Computed values

ferroelectric orthorhombic HfO2, complex formed by an interstitial H atom and substitutional Si on the Hf site, defect charge +1, C1 point symmetry | PBEsol at r2SCAN's lattice | H-O bond distance at the defect site 1.003 Å | d(H···O) from the defect H to the closest acceptor it faces 1.713 Å | ⟨d(Si–O)⟩ over 5 O neighbors of the defect Si 1.829 Å
beta-Ga2O3, complex formed by an interstitial H atom and substitutional Fe on the Ga site, +1 charge state, 6-fold coordinated Ga site, Cs symmetry | r²SCAN | H-O bond distance at the defect site 1.057 Å | d(H···O) from the defect H to the closest acceptor it faces 1.426 Å | net μ_spin 5 μ_B
rhombohedral LaAlO3 (#167), interstitial H atom, defect charge +1, C1 point symmetry | RPBE at r2SCAN's lattice | H-O bond distance at the defect site 0.988 Å | d(H···O) from the defect H to the closest acceptor it faces 1.739 Å
baddeleyite (ZrO2), complex formed by an interstitial H atom and a Zr vacancy, defect charge -3, C1 point symmetry | PBEsol at r2SCAN's lattice (remark: the structure may be metastable in r2SCAN) | H-O bond distance at the defect site 1.008 Å | d(H···O) from the defect H to the closest acceptor it faces 1.737 Å
HfZrO4 (#7), complex formed by an interstitial H atom and substitutional Ga on the Hf site, polar o-phase, Hf/Zr on alternating (001) planes, q = 0, defect point group C1 | RPBE at r2SCAN's lattice | H-O bond distance at the defect site 0.987 Å | d(H···O) from the defect H to the closest acceptor it faces 1.813 Å
c-In2O3, complex formed by a native O interstitial and an interstitial H atom, defect charge +1, C1 point symmetry | RPBE at r2SCAN's lattice | shortest H–O bond length at the defect (80-site supercell, single k-point) 1.038 Å | r(H···O) (defect H to nearest acceptor it faces, 80-site cell, 1×1×1 k-mesh) 1.441 Å | length of the O-H bond (the defect's 2nd shortest) calculated with one k-point in a cell of 80 lattice sites 1.441 Å
InGaZnO4 (#10), complex formed by an interstitial H atom and an In vacancy, Ga/Zn row ordering, q = -2, point group Cs | HSE06 at r2SCAN's lattice | H-O bond distance at the defect site 0.971 Å
zircon-type HfSiO4, complex formed by an interstitial H atom and a Si vacancy, charge state -3, C1 symmetry, close to Cs | RPBE at r2SCAN's lattice | H-O bond distance at the defect site 0.996 Å | d(H···O) from the defect H to the closest acceptor it faces 1.794 Å